First-principles data

Formula	System	Theory	Remark	Transition level above valence band of monolayer WS2 (+1/0) [eV]
Cl-decorated V_S near the interface between amorphous HfO2 and monolayer WS2	z = 1.5 Å into the WS2 monolayer, with z = 0 at interface 1	r2SCAN+rVV10	one site in one model; a metastable level in HSE06; includes a wider rearrangement of the stack; the same calculation in HSE06 missed its lab check	1.45